{"formula": "rhombohedral Ag2CdSnBr6", "sg": "R3", "xc": "DFT (r2SCAN)", "enthalpy of formation [eV/atom]": -0.8}
{"formula": "orthorhombic RbCa2TaO5", "sg": "Immm", "xc": "optB88-vdW", "enthalpy of formation [eV/atom]": -3.3}
{"formula": "orthorhombic HfIrSi2", "sg": "Pmn21", "xc": "PET-OMat-S (machine-learned potential)", "enthalpy of formation [eV/atom]": -0.7}
{"formula": "tetragonal Zr2AgAl", "sg": "I4/mmm", "xc": "DFT (PBEsol)", "enthalpy of formation [eV/atom]": -0.3}
{"formula": "monoclinic As4SOSe4", "sg": "Cm", "xc": "rSCAN", "remark": "doubtful: it includes the strain energy of another functional's geometry", "enthalpy of formation [eV/atom]": -0.2}
{"formula": "tetragonal SrMgAl3", "sg": "I-4m2", "xc": "DFT (PBEsol)", "enthalpy of formation [eV/atom]": -0.2}
{"formula": "rhombohedral NaLi2BiBr6", "sg": "R3", "xc": "hybrid DFT (HSE06)", "enthalpy of formation [eV/atom]": -1.4}
{"formula": "monoclinic NbSeS4", "sg": "C2/c", "xc": "HSE06+D3(BJ)", "enthalpy of formation [eV/atom]": -0.5}
{"formula": "trigonal GaAsSiTe", "sg": "P3m1", "xc": "rev-vdW-DF2", "enthalpy of formation [eV/atom]": -0.1}
{"formula": "orthorhombic BiSbOSe2", "sg": "Cmc21", "xc": "DFT (r2SCAN)", "enthalpy of formation [eV/atom]": -0.6}
{"formula": "monoclinic La2Se3", "sg": "C2/m", "xc": "PET-OMAD-S (machine-learned potential)", "enthalpy of formation [eV/atom]": -1.8, "measured": "La2Se3 (I-43d): formation enthalpy = -223 kcal/mol (298 K)"}
{"formula": "orthorhombic Ca3SnSe4", "sg": "Cmmm", "xc": "DFT-LDA", "remark": "doubtful: it includes the strain energy of another functional's geometry", "enthalpy of formation [eV/atom]": -1.6}
{"formula": "tetragonal ZrAgGa2", "sg": "P4/mmm", "xc": "TM", "enthalpy of formation [eV/atom]": -0.5}
{"formula": "tetragonal Cu2SnSiP4", "sg": "I-4", "xc": "DFT (PBEsol)", "enthalpy of formation [eV/atom]": -0.1}
{"formula": "monoclinic LaYSc2Au4Ga4", "sg": "C2/m", "xc": "DFT (r2SCAN)", "enthalpy of formation [eV/atom]": -0.9}
{"formula": "monoclinic Sb3AlSe2S2Te2", "sg": "Cm", "xc": "r²SCAN+D3(BJ)+SOC", "remark": "doubtful: it includes the strain energy of another functional's geometry", "enthalpy of formation [eV/atom]": -0.4}
{"formula": "Zr3ScCd4", "sg": "I4mm", "xc": "hybrid DFT (HSE06)", "enthalpy of formation [eV/atom]": -0.2}
{"formula": "Nb4ZnSiC2", "sg": "P-6m2", "xc": "DFT (r2SCAN)", "enthalpy of formation [eV/atom]": -0.5}
{"formula": "rhombohedral LiScAlBiO6", "sg": "R3", "xc": "WC", "enthalpy of formation [eV/atom]": -2.3}
{"formula": "trigonal RbMgBiBr6", "sg": "P312", "xc": "AM05", "remark": "doubtful: it relaxed to a cell whose proportions differ from the given one's by over 8%", "enthalpy of formation [eV/atom]": -1.5}
{"formula": "Ta4ZnPd5", "sg": "Cmmm", "xc": "r²SCAN+rVV10", "enthalpy of formation [eV/atom]": -0.2}
{"formula": "Al2RuPd", "sg": "Fm-3m", "xc": "optB88-vdW", "enthalpy of formation [eV/atom]": -0.8}
{"formula": "tetragonal PdAuNi2Sn8", "sg": "I4/mmm", "xc": "DFT (r2SCAN)", "enthalpy of formation [eV/atom]": -0.1}
{"formula": "monoclinic CdV2Te4", "sg": "C2/m", "xc": "MACE-MPA-0 (machine-learned potential)", "enthalpy of formation [eV/atom]": -0.3}